{"compound": "γ-germanium(IV) nitride", "system": "neutral interstitial lithium atom (Liᵢ), nitrogen-rich, 28 atoms/cell", "method": "GGA-PBEsol", "formation enthalpy [eV]": 2.3}
{"compound": "w-boron nitride", "space_group": "P6₃mc", "system": "neutral vacancy on the nitrogen sublattice (V_N), boron-rich, 48 atoms/cell", "method": "r²SCAN", "formation enthalpy [eV]": 5.5}
{"compound": "HfTa2C3", "space_group": "P-3m1", "system": "neutral Ta-on-Hf antisite, 48-atom cell, from the pure elements", "method": "PET-OMat-S (machine-learned potential)", "formation enthalpy [eV]": 0.9}
{"compound": "LaGa₂", "space_group": "Cmmm", "system": "neutral vacancy on the lanthanum sublattice (V_La), in-plane strain: -2.4% biaxial, plane: (112̄0), cell size: 24 atoms, μ_Ga at the Ga-rich limit", "method": "MACE-MPA-0 (machine-learned potential)", "formation enthalpy [eV]": 1.2}
{"compound": "NbW₃S₄Se₄", "space_group": "Pm", "system": "neutral selenium-on-tungsten antisite (Se_W) (next to 2 S and 4 Se), 24 atoms per supercell, pure elements as reference", "method": "LDA", "remark": "doubtful: it includes the strain energy of another functional's geometry", "formation enthalpy [eV]": 5.2}
{"compound": "TaMoN2", "space_group": "P3", "system": "neutral Ta vacancy (6-fold site), 36-atom cell, from the pure elements", "method": "GGA-PBE", "remark": "doubtful: it includes the strain energy of another functional's geometry", "formation enthalpy [eV]": 0.9}
{"compound": "TiVO₃", "space_group": "R3c", "system": "neutral titanium-on-vanadium antisite (Ti_V), 40 atoms per supercell, pure elements as reference", "method": "AM05", "remark": "not the ground state; doubtful: it includes the strain energy of another functional's geometry", "formation enthalpy [eV]": -2.0}
{"compound": "Ag2Li4BiSb", "space_group": "P4/nmm", "system": "neutral Bi-on-Sb antisite, 32-atom cell, from the pure elements", "method": "PET-OMat-S (machine-learned potential)", "formation enthalpy [eV]": 0.3}